According to BEEF-vdW, PN$_{2}$Br$_{5}$ in P1 (remark: doubtful) has a hole mass (harmonic mean over directions) of 7.460 m_e.
At the GGA-PBEsol level, Sc$_{2}$TiRh$_{3}$ in Cmmm shows a volume of 16 Å³ per atom.
At the BEEF-vdW level, Cd2Hg2SeSTe2 in Pm, No. 6 shows a formation energy of -0.3 eV per atom.
At the GGA-PBEsol level, Ti$_{2}$Cu$_{5}$Pd in I4/mmm shows a bulk modulus of 155 GPa.
According to AM05, AsNO in P-4 (constrained to the PNO lattice) has a calculated smallest direct gap of 2.481 eV.
At the HSE level, Si7Ge9 in P3m1 (+2.4% uniaxial strain along [0001], other dimensions held) shows a calculated band gap of 0.7 eV.
According to MS-B86bl, KMgCuSe$_{2}$ in P2/c has a formation energy of -0.9 eV per atom.
According to r²SCAN, BeAu$_{2}$SnS$_{4}$ in I-4 has a formation energy of -0.4 eV per atom.
At the LDA level, Ta$_{2}$GaC MAX phase in P6$_{3}$/mmc shows a density of states within about 0.2 eV of the Fermi level of 0.372 states/eV per atom.
According to r²SCAN, Rb$_{2}$K$_{2}$AuICl$_{2}$ in P2/m has a mean distance from Rb to its 6 nearest neighbours of 3.389 Å and a mean distance from K to its 6 nearest neighbours of 3.387 Å.
At the GGA-PBEsol level, Be$_{3}$CdZn$_{2}$S$_{6}$ in P3m1 shows a static dielectric constant of 8.
According to HSE, Cu2CdSnSSe3 in Cm has a volume of 24 Å³ per atom.